[BLYP] PtCoCu4Ni2 (P4/mmm): net magnetization = 0.30 μB per atom